Calculated properties

Within HSE06 on r2SCAN geometries, an In atom (neighbours O at 2.05, 2.13, 2.18, 2.25, 2.25 and 2.31 Å; nearest metal In at 2.94 Å; 6.07 Å from the defect) at an O vacancy holding one H (charge 0; as H on metal; the missing O was bonded to 2 In and 2 Ga; nearest metals In at 1.8 Å, Ga at 2.1 Å, In at 2.5 Å, Ga at 2.9 Å and In at 3.0 Å) in a-InGaO (In:Ga = 2:1) (remark: a learned potential made the glass; it may ionize in a larger cell; this form is never the stable one in HSE06) is found to have a net s spin on the atom (in its PAW sphere) of 0.003 electrons, a net p spin on the atom (in its PAW sphere) of 0.001 electrons and a net d spin on the atom (in its PAW sphere) of 0.000 electrons.
gaseous RhCl3(CO) was studied in PBE0-D3(BJ)//ωB97X-D3(BJ), where its energy of the triplet relative to the singlet equals 17.2 kJ/mol.
the gas-phase dissociation AsH(OiPr)2⁺ → AsH(OiPr) + OiPr⁺ (rearranged) was studied in ωB97M-V//ωB97X-D3(BJ) (remark: not checked against measurements), where its dissociation energy at 0 K equals 0.12 eV.
Interstitial fluorine (F_{i}) in wurtzite gallium mononitride (P6_3mc, no. 186) (q = +1, n_def = 1 × 10²⁰ cm⁻³, no scattering by free carriers) was studied in r2SCAN + T-matrix and Boltzmann transport (remark: this method missed its lab check on dopants that give free carriers; the defect's scattering is probably a little low; rough, as an atom is too loosely held to be harmonic; its structure depends on the supercell's size), where its mean phonon-defect scattering rate from the force-constant change alone (1 THz) equals 0.20 ns⁻¹, its mean phonon-defect scattering rate from the force-constant change alone (1.5 THz) equals 1.6 ns⁻¹, its mean phonon-defect scattering rate from the force-constant change alone (2 THz) equals 12 ns⁻¹, its mean phonon-defect scattering rate from the force-constant change alone (3 THz) equals 74 ns⁻¹, its mean phonon-defect scattering rate from the force-constant change alone (4 THz) equals 63 ns⁻¹ and its mean phonon-defect scattering rate from the force-constant change alone (6 THz) equals 52 ns⁻¹.
monolayer ZrSe2 on a polar monolayer of α-In2Se3-type Al2Se3 (1×1 on 1×1 cells, the polar layer strained to fit, the polar layer's dipole away from ZrSe2, which lies on its sixfold side) was studied in optB86b-vdW (remark: not checked against measurements), where its valence band offset (ZrSe2's edge minus the polar layer's) equals 0.968 eV, its valence band edge of ZrSe2 relative to the vacuum below the polar layer equals -3.909 eV, its conduction band offset (ZrSe2's edge minus the polar layer's) equals -0.378 eV and its conduction band edge of ZrSe2 relative to the vacuum below the polar layer equals -3.523 eV.
the aqueous reaction H3PO4 + Zn(OH)(SeH)(H2O)2 → Zn(OH)(OP(O)(OH)2)(H2O)2 + SeH2 (undissociated species, c = 1 mol/L, pure H2O as implicit solvent only) was studied in ωB97M-V/SMD//B3LYP-D4 (remark: checked against only a few measurements), where its Gibbs energy of reaction at 25 °C equals -8.6 kJ/mol and its electronic energy of reaction equals -19.7 kJ/mol.
Gallium at the tin position neighboring a vacancy on the oxygen sublattice (Ga_{Sn}–V_{O}) in rutile tin(IV) oxide (charge +2, spin 1/2, about Cs symmetry, nucleus: Sn with 6 O at 2.04 to 2.10 Å, 4.85 Å from the atom with the most spin, mean of 2 alike) was studied in PBEsol on HSE06 geometries, where its net spin on the atom (in its Voronoi cell) equals -0.001 electrons.
Y- and P-codoped o-Hf0.5Zr0.5O2 (Pca2₁), Y at 3.12% and P at 3.12% of the cation sublattice (stress-free, Hf15Zr15YPO64 SQS supercell, one configuration) was studied in GGA-PBEsol (remark: not checked against measurements), where its mean optical permittivity equals 5.22.
The reaction SiH2I2(g) → SiH2I* + I* (dissociative adsorption; SiH2I goes to the Si rest atom and I to the Si adatom) at an adatom and the nearest rest atom (bare Si and bare Si) on clean Si(111)-(2×2) with adatoms (periodic surface cell, 1.54 nm²) was studied in r2SCAN+rVV10, where its length of the new Si-Si bond in the product equals 2.35 Å and its length of the new I-Si bond in the product equals 2.48 Å.
Within HSE06-D3//r2SCAN+rVV10, C2H4 on F-terminated monoclinic ZrO2(-111), 18.0 F per nm² (associative (non-dissociative) adsorption at 0.75 nm⁻²) (remark: not checked against measurements; the surface is metastable, as it has a lower form) is found to have an adsorption energy (negative if bound) of -0.50 eV.
P on Mg's site in MgZn3Se4 (P-43m) (an ordered alloy) was studied in G0W0 from r2SCAN + r2SCAN relaxation energies (remark: an unsure finite-size correction; a charge may not be stable; the host's gap may be too narrow; not converged with the cell's size; not checked against measurements), where its transition level above valence band (+3/+2) equals 0.73 eV.
Within r²SCAN, GaAlAs2:Cd (P-4m2, [Cd] = 3.4×10²⁰ cm⁻³, 3.12% of Ga sites) (ordered-alloy model, periodic arrangement of neutral dopant atoms, cell size and shape as in the undoped r2SCAN bulk) (remark: not checked against measurements) is found to have a change from spin-orbit coupling in the Fermi level's depth in the band (undoped host with as many holes in rigid bands) of 0.074 eV.
Within r²SCAN, P on In's site near the interface of Al2O3 on In-terminated InP(001) (3.0 Å into the InP from interface 1, the upper cation-terminated (001) face of InP against Al2O3, at a site bonded to 4 P) (remark: one site in one model; includes a wider rearrangement of the stack; not converged with the cell's size; the same calculation in HSE06 missed its lab check) is found to have a transition level above valence band of InP (+2/0) of 0.28 eV.
Within r2SCAN molecular dynamics, one impact of a neutral 35 eV Ar atom on reconstructed variant of F-bearing amorphous SiO2 (θ = 0°, impact point 0.1 Å from the uppermost Si atom, impact parameter 0.89 Å to an F at +0.8 Å and 0.10 Å to an Si at −0.4 Å relative to the top, T_s = 0 K, depth positive below the highest host atom, negative above) (remark: one trajectory, not a mean; a learned potential made the glass) is found to have a gain in potential energy (at 34.9 fs) of 13.69 eV, a gain in potential energy (at 51.2 fs) of 13.84 eV, a gain in potential energy (at 65.7 fs) of 14.56 eV, a gain in potential energy (at 80.3 fs) of 16.26 eV, a gain in potential energy (at 122.1 fs) of 20.61 eV and a gain in potential energy (at 204 fs) of 16.44 eV.
Within GGA-PBEsol, the band of the antisymmetric W-Cl stretch of Cl bonded to Mo and W (one mode per cell) at the reacting site after the step WCl5 → WCl4* + Cl* on bare Mo(110) surface (supercell cross-section 1.1 nm²) (remark: such values missed their lab check in r2SCAN+rVV10; the product may have lower forms) is found to have a harmonic wavenumber of 311 cm-1.
an added helium atom in amorphous W2N (in one cell, at the most stable site, with nearby atoms N 2.17, N 2.31, N 2.31, N 2.42, W 2.69, W 2.87, W 2.93, W 2.96, W 3.02, W 3.05, W 3.06, W 3.11 Å away, without zero-point energy) was studied in r²SCAN (remark: not checked against measurements; a learned potential made the glass), where its solution energy at the most stable site (per atom, from He gas) equals 0.83 eV.
Within r²SCAN, an O atom (bonded to 1 In and 2 Ga; 3.32 Å from the defect) at an O vacancy (charge 0; the missing O was bonded to 1 In and 2 Ga; nearest metals In at 1.5 Å, Ga at 1.8 Å, Ga at 2.5 Å, Ga at 3.0 Å and Ga at 3.6 Å) in a-InGaO (In:Ga = 1:1) (remark: such values missed their lab check; a learned potential made the glass) is found to have a quadrupole coupling C_Q of ¹⁷O of 4.90 MHz and a field-gradient asymmetry η of 0.24.
Nitrogen hopping between interstitial positions in calcium difluoride (Fm-3m, no. 225) (path: the lowest for long-range travel, charge +1) was studied in r²SCAN (remark: not checked against measurements), where its migration barrier equals 0.68 eV and its migration volume (positive if pressure raises the barrier) equals -0.6 Å³.
Within RPBE on r2SCAN geometries, Cd migration by the vacancy mechanism in WC (P-6m2) (on C's site, paired with a vacancy of C) (remark: not checked against measurements; the host rearranges differently round the pair and the lone vacancy) is found to have a solute-vacancy binding energy (positive if they attract) of 0.62 eV.
Within HSE06 on r2SCAN geometries, an O atom (bonded to 1 In and 2 Ga; 2.62 Å from the defect) at interstitial H (charge -1; as a hydroxyl; nearest metals Ga at 2.3 Å, Zn at 2.5 Å, In at 2.6 Å, Ga at 3.1 Å and In at 3.1 Å) in amorphous In-Ga-Zn oxide (In:Ga:Zn = 2:3:1) (remark: such values missed their lab check; a learned potential made the glass; metals trap two of the electrons, and in HSE06 such forms are almost never as stable as charge +1; includes a lasting rearrangement of the glass) is found to have a quadrupole coupling C_Q of ¹⁷O of 6.12 MHz.
Rhenium at the gallium position (Re_{Ga}) in zincblende gallium monophosphide (F-43m, no. 216) (charge 0, atom: Ga with 4 P at 2.36 to 2.38 Å, 3.9 Å from the defect) was studied in PBEsol ΔSCF on r2SCAN geometries (remark: such values missed their lab check, which had only other elements; one k-point can split like atoms by about 0.3 eV), where its core-level Ga 2p binding-energy shift (relative to the perfect crystal) equals -0.13 eV.
the Co_Al substitutional defect at the coincidence interface between RhAl(110) and O-terminated SiO2(0001) (α-quartz) (solute coverage 1 atom per 1.25 nm², 10:6 coincidence cell, 0° rotation, SiO2 strained 0.9% and -1.1%) was studied in r²SCAN (remark: not checked against measurements; an idealized interface, with no sites tried inside the SiO2; the partner has distorted), where its segregation energy from a substitutional site in bulk RhAl (negative if bound) (most stable site) equals 0.45 eV.
Within r2SCAN+rVV10 on rescaled rev-vdW-DF2 geometries, substitutional Nb at the Si site 4.2 Å below the Si-terminated (011) surface of MnP-type RhSi (indexed with b < a < c) (remark: the same calculation in rev-vdW-DF2 missed its lab check on pure metals; a whole plane shifted sideways, so it may depend on the slab's size) is found to have a substitution energy (Nb taken from solid Nb, Si returned to solid Si) of 2.30 eV.
Germanium at the aluminum position (Ge_{Al}) in ordered AlSb0.125As0.875 (F-43m, no. 216) (site 16e of an ordered alloy, neighbours 3×As and 1×Sb, ⟨d⟩ = 2.49 Å) was studied in r²SCAN, where its unpaired electrons (charge +1) equals 0.0 and its unpaired electrons (charge 0) equals 1.